formula & space group & case & method & volume [Å³ per atom] \\
\hline
CuPt-type In$_{0.5}$Ga$_{0.5}$As & - & - & PET-OMAD-S (machine-learned potential) & 25.5 \\
Cd1 Co1 O2 & No. 166 & (0001)-plane biaxial strain: +3.6% & DFT-PBEsol & 11.2 \\
GdZnPO & R-3m & - & DFT-PBEsol & 16.4 \\
Mg2 Se3 Sn1 & No. 164 & - & SevenNet-0 (machine-learned potential) & 23.4 \\
Sn3SiGe4 & Cm & -2.25% uniaxial strain along [010] & PET-MAD-S 1.6 (machine-learned potential) & 26.9 \\
Ba2 I2 O1 & No. 72 & (001)-plane biaxial strain: -0.75% & PET-MAD-S 1.6 (machine-learned potential) & 35.9 \\
Ag1 La1 O2 & No. 187 & (0001)-plane biaxial strain: -4.5% & PET-OMat-S (machine-learned potential) & 17.3 \\
Rh1 Ru5 & No. 164 & (0001)-plane biaxial strain: +2.4% & DFT-PBE & 14.3 \\
In1 O6 Sc3 & No. 148 & - & DFT-PBE & 12.2 \\
Cu2CdSnO4 & C2/m & +1.5% biaxial strain in the (001) plane & DFT-PBEsol & 14.1 \\
MgCd2Zn3O6 & C222 & - & DFT-PBE & 13.8 \\
ordered PdGe$_{0.5}$Si$_{0.5}$ & No. 4 & - & DFT-PBEsol & 14.9 \\